Calculated properties

Compound	Functional	Remark	Result
I4/m Nb5Te4(100) on R-3m MgB9N(10-11)	r2SCAN+rVV10	this method failed a lab check: work of separation	ideal work of separation (W_sep) 1.90 J m-2
Ge (100)/TmNiSb (100)	r2SCAN+rVV10	-	ideal work of separation (W_sep) 1.84 J m-2; shortest distance across the interface 2.22 Å; interfacial dipole energy 0.732 eV
AlF₃ (101̄4)/ZnSe (110)	r2SCAN+rVV10	-	ideal work of separation (W_sep) 0.534 J m-2; shortest distance across the interface 2.08 Å; interfacial dipole energy 1.84 eV
Zr₃AlN (021)/NbTe₂ (201̄)	r2SCAN+rVV10	-	ideal work of separation (W_sep) 1.72 J m-2; shortest distance across the interface 2.70 Å; CPD -0.925 eV
Fd-3m Ge(111) on Cccm SrGa2Te4(110), fit 2	r2SCAN+rVV10	-	ideal work of separation (W_sep) 1.26 J m-2; shortest distance across the interface 2.47 Å; interfacial dipole energy -0.0120 eV
Fm-3m SrO(100) on Pmc21 ScAlN2(010) [wurtzite (10-10)]	r2SCAN+rVV10	-	ideal work of separation (W_sep) 1.14 J m-2; shortest distance across the interface 2.15 Å; interfacial dipole energy -1.66 eV
Pd₁₆S₇ (110)/TiSi₂ (111) [Fddd]	r2SCAN+rVV10	-	ideal work of separation (W_sep) 3.12 J m-2; shortest distance across the interface 2.30 Å; CPD 0.182 eV
R-3m NiBr2(0001) on P63mc BeO(11-20)	r2SCAN+rVV10	-	ideal work of separation (W_sep) 0.287 J m-2; shortest distance across the interface 3.17 Å; interfacial dipole energy -0.157 eV